orthorhombic ZrCoB4 (space group Cmmm) by r²SCAN → density 6.13 g/cm³, energy above competing phases -10 meV/atom, cohesive energy 6.50 eV/atom, states at Fermi level 0.32 per eV per atom
orthorhombic Sr3Au8Sn3 (space group Immm) by r²SCAN → formation energy -0.54 eV/atom
orthorhombic KMn3O6 (space group Cmcm) by r²SCAN → density 3.58 g/cm³, energy above competing phases 5 meV/atom, cohesive energy 4.84 eV/atom
monoclinic dipotassium carbonate (space group C2/c) by r²SCAN → density 1.90 g/cm³, energy above competing phases 82 meV/atom, cohesive energy 4.80 eV/atom; vs experimental value: K2CO3 (P21/c): density = 2.43 g/cm³ (298 K)